{"compound": "Hf₂TeSH₂Br₂", "space_group": "Pm", "method": "rev-vdW-DF2", "heat of formation [eV per atom]": -1.19}
{"compound": "Sr₃Nb₂TiO₉", "space_group": "P3̄m1", "method": "GAM", "heat of formation [eV per atom]": -2.51}
{"compound": "MgScZn", "space_group": "P4/nmm", "method": "LDA", "remark": "doubtful: it includes the strain energy of another functional's geometry", "heat of formation [eV per atom]": -0.16}
{"compound": "FeCo15Ni4", "space_group": "P4/mmm", "method": "MS-B86bl", "remark": "doubtful: it includes the strain energy of another functional's geometry", "heat of formation [eV per atom]": -0.03}
{"compound": "MnWP₂", "space_group": "P6₃/mmc", "method": "r²SCAN", "remark": "doubtful", "heat of formation [eV per atom]": -0.52}
{"compound": "Pt₅Cu₃", "space_group": "R3̄m", "method": "r²SCAN", "heat of formation [eV per atom]": -0.17}
{"compound": "Fe4Co6Pd5Pt", "space_group": "P-1", "method": "PBEsol", "remark": "doubtful: the cells may differ in a second way, such as a distortion that only some of them made, so their differences needn't come from the stated change", "heat of formation [eV per atom]": 0.07}
{"compound": "C₁₂H₁₀I₂ZnN₂O₄", "space_group": "P1̄", "method": "rVV10", "remark": "doubtful: the cell isn't fully relaxed", "heat of formation [eV per atom]": -0.42}
{"compound": "La₃Cu", "space_group": "Cmcm", "method": "WC", "remark": "doubtful: it includes the strain energy of another functional's geometry", "heat of formation [eV per atom]": -0.02}
{"compound": "AuPF₆", "space_group": "Fm3̄m", "method": "LDA", "heat of formation [eV per atom]": -2.13}
{"compound": "HfTaCoSi₂", "space_group": "I4̄m2", "method": "BEEF-vdW", "heat of formation [eV per atom]": -0.09}
{"compound": "Hf₄C₂AsSe", "space_group": "P6̄m2", "method": "TPSS", "remark": "doubtful: it includes the strain energy of another functional's geometry", "heat of formation [eV per atom]": -1.20}
{"compound": "In2TiN3", "space_group": "Cmmm", "method": "PBEsol", "heat of formation [eV per atom]": -0.27}
{"compound": "Zr₃PtS₂Se₆", "space_group": "P2/m", "method": "optB88-vdW", "remark": "doubtful: it includes the strain energy of another functional's geometry", "heat of formation [eV per atom]": -1.18}
{"compound": "Sr₄ZnCdGe₄O₂S₁₂", "space_group": "P4̄", "method": "TM", "remark": "doubtful: it includes the strain energy of another functional's geometry", "heat of formation [eV per atom]": -1.34}
{"compound": "Ti₃TaCo₄Ge₄", "space_group": "Pmm2", "method": "PBEsol", "heat of formation [eV per atom]": -0.39}
{"compound": "Mo2Ru7Co", "space_group": "P3m1", "method": "OFR2", "remark": "doubtful: it includes the strain energy of another functional's geometry", "heat of formation [eV per atom]": 0.08}
{"compound": "ZrCoNiCu", "space_group": "Pmmm", "method": "LDA", "heat of formation [eV per atom]": -0.30}
{"compound": "Nd₂BiO₂", "space_group": "I4/mmm", "method": "MACE-MPA-0 (machine-learned potential)", "heat of formation [eV per atom]": -2.69}
{"compound": "Fe₃AlGe₂", "space_group": "P6/mmm", "method": "PET-OMat-S (machine-learned potential)", "heat of formation [eV per atom]": -0.18}
{"compound": "TaNb2Mn3", "space_group": "I4/mmm", "system": "I4/mmm order with 56% unlike pairs", "method": "r²SCAN", "heat of formation [eV per atom]": -0.04}
{"compound": "Na₂Cu₂CaBi₂", "space_group": "R3̄m", "method": "SCAN+rVV10", "heat of formation [eV per atom]": -0.38}
{"compound": "Zr₅Cd₂C₃", "space_group": "R3̄m", "method": "PBEsol", "heat of formation [eV per atom]": -0.68}
{"compound": "Co2PtAl4", "space_group": "R3m", "system": "R3m order with 75% unlike pairs", "method": "PET-OMat-S (machine-learned potential)", "heat of formation [eV per atom]": -0.66}